Calculated properties

DFT-PBEsol run on tetragonal La3Cu2 (I4/mmm), (101) surface, 3.6 Å film finished: calculated E_gap = 0.00 eV
HSE12s run on rhombohedral BiSbIn2O6 (R3) finished: calculated E_gap = 4.14 eV